Simulation summary

Calculations on the Ni3Ti-type Pt3Ti(0001) surface (slab thickness = 6.7 Å) with PBEsol yield a density of states within about 0.2 eV of the Fermi level of 0.690 states/eV per atom.
Calculations on the B2CRh2Th(100) surface (No. 139) (slab thickness = 3.8 Å) with MS-B86bl (remark: doubtful) yield a density of states within about 0.2 eV of the Fermi level of 0.401 states/eV per atom.
With HSE06, we obtain for the RhTi2W(110) surface (No. 123) (slab thickness = 4.4 Å) a density of states within about 0.2 eV of the Fermi level of 0.774 states/eV per atom.
With rVV10, we obtain for a nanosheet of S8Se2TaW4 (No. 8) (1-layer slab) a density of states within about 0.2 eV of the Fermi level of 0.261 states/eV per atom.
With r²SCAN, we obtain for YIr2B2 (Fddd) a density of states within about 0.2 eV of the Fermi level of 0.429 states/eV per atom.
Calculations on the PdRuZr2(110) surface (No. 123) (slab thickness = 6.8 Å) with PBEsol yield a density of states within about 0.2 eV of the Fermi level of 0.722 states/eV per atom.
With r2SCAN+SOC, we obtain for Ge2MoSi2W (No. 123) a density of states within about 0.2 eV of the Fermi level of 0.099 states/eV per atom.
Calculations on cubic AlPt3 with r2SCAN+rVV10 yield a density of states within about 0.2 eV of the Fermi level of 0.639 states/eV per atom and a mean Fermi velocity of 4.039 10⁵ m/s.